DFT results

According to HSEsol, V$_2$PtSi$_2$ (space group No. 127) has an electronic density of states near the Fermi level (within about 0.4 eV) of 0.473 states/eV per atom.
According to HSE06, the (11$\bar{2}$0) surface plane of HgSbAs (space group No. 156) (film thickness 21.8 Å) has a theoretical band gap of 0.00 eV.
At the PBEsol level, In$_2$F$_3$ (space group No. 12) shows an electron effective mass of 0.77 m₀.
According to r2SCAN, CaFeIrP2 (space group I-4m2) has an electronic density of states near the Fermi level (within about 0.4 eV) of 0.354 states/eV per atom.
According to HISS, the (11$\bar{2}$0) surface plane of Ta$_2$Nb$_2$CN (space group No. 156) (film thickness 6.2 Å) (remark: doubtful: it includes the strain energy of another functional's geometry) has a surface energy of 3.49 J/m^2.
According to LDA, the As$_{\mathrm{B}}$ defect in w-BN (site fraction 1/36) has a theoretical widest gap in the density of states around E$_F$ of 3.174 eV and a theoretical electronic gap between occupied and empty levels of 1.153 eV. In the lab, undoped BN (hexagonal (α-BN), P63/mmc) shows a band gap of 6.0 eV (approximate).
At the r2SCAN level, the neutral Vac$_{\mathrm{O}}$ defect (site 1 of 2) in TaO$_2$F (space group No. 74) (cell size N$_{atoms}$ = 32) shows a mean outward NN displacement Δr around the defect of 0.058 angstrom and a largest host-atom relaxation distance of 0.130 angstrom.
At the HSE06 level, Ni$_5$Cu (space group No. 123) shows a magnetic moment of 0.63 Bohr magnetons per atom.
At the PBEsol level, Cs$_3$H$_2$F (space group No. 139) shows a theoretical E$_g$^dir of 2.440 eV.
At the PBEsol level, the (11$\bar{2}$0) surface plane of MnFe$_2$Ni (space group No. 166) (film thickness 4.9 Å) (remark: doubtful) shows a magnetic moment of 1.42 Bohr magnetons per atom.
According to MACE-MPA-0 (machine-learned potential), the (101) surface plane of IrCoGe$_4$ (space group No. 123) (film thickness 6.6 Å) has a surface energy of 0.92 J/m^2.
At the HSE06 level, the (010) surface of Cu2GeS3 (space group Fdd2) (11.2 Å film) shows a VBM depth below vacuum of 5.75 eV.
According to r2SCAN+rVV10, the Ta$_{\mathrm{Mg}}$ defect in MgSiO$_3$ ilmenite (site fraction 1/8) has a net spin magnetization integrated over the cell of 3 Bohr magnetons and a max. atomic spin moment m$_s$ of 1.434 Bohr magnetons.
At the r2SCAN level, Mg3La4 (space group Cmmm) shows an electronic density of states near the Fermi level (within about 0.4 eV) of 1.353 states/eV per atom.
At the r2SCAN level, a neutral Al vacancy (next to 8 Al and 6 Mn) in Mn3Al4 (space group I4/mmm) (35-atom cell) shows an electronic density of states near the Fermi level (within about 0.4 eV) of 0.726 states/eV per atom, a spin polarisation near the Fermi level of -10.37 %, a net spin magnetization integrated over the cell of 36.95 Bohr magnetons and a max. atomic spin moment m$_s$ of 2.956 Bohr magnetons.
At the HLE17 level, Fe$_3$Co$_3$Ni$_4$ (space group No. 156) shows an electronic density of states near the Fermi level (within about 0.4 eV) of 0.888 states/eV per atom, a spin polarisation near the Fermi level of -74.94 % and a max. atomic spin moment m$_s$ of 2.788 Bohr magnetons.